DFT results

According to LDA, the polar Pca2₁ phase of HfO2 with 3.12 cat.% Ca and compensating vacancies on 1.56% of O sites (uniform switching with polar-spacer interchange, (001) film, ε_biax = 0%, one quasirandom Hf31CaO63 cell) (remark: not checked against measurements) has a ferroelectric switching energy barrier of 66.1 meV per formula unit, an energy of the switched state relative to the initial state, with the dopant sites unchanged of 20.1 meV per formula unit and a spontaneous polarization P_s (half the switched charge along c) of 52.7 μC cm⁻².
According to r²SCAN-D4//PBE0-D3(BJ), the gas-phase reaction Hf(NiPr2)4 → Hf(NiPr2)3 + NiPr2 (remark: not checked against measurements; the functionals disagree widely) has a bond dissociation enthalpy at 298 K of 323.0 kJ/mol.
According to r²SCAN, a freestanding 1.95-nm-thick (001)-oriented thin film of MoSi2 in I4/mmm (atomic layers: 15, termination: Si on Mo (both surfaces), as-cut outer layer spacing: 1.29 Å, temperature: 300 K, current direction: [010], projection: atomic spheres) has a G_layer/G_total (ballistic, layer 1 from the top, Si) of 8.6 %, a G_layer/G_total (ballistic, layer 2 from the top, Mo) of 24.1 %, a G_layer/G_total (ballistic, layer 3 from the top, Si) of 0.5 %, a G_layer/G_total (ballistic, layer 4 from the top, Si) of 0.9 %, a G_layer/G_total (ballistic, layer 5 from the top, Mo) of 10.4 % and a G_layer/G_total (ballistic, layer 6 from the top, Si) of 0.5 %.
At the rev-vdW-DF2//r²SCAN+rVV10 level, the reaction 2 P (top layer) → P2(g) + a dimer vacancy (desorption of a group V dimer) at the two atoms of one dimer (bare P and bare P) on clean GaAs(001)-β2(2×4) (the dimer is a top one, 2.55 nm² cell) (remark: not checked against measurements; a lower path may exist; no saddle was found) shows an activation energy E_a of 2.72 eV.